First-principles data

## KBa2InBr6 (space group R3)
r2SCAN+SOC results
remark: doubtful
hole effective mass (harmonic mean over directions): 4.541 m_e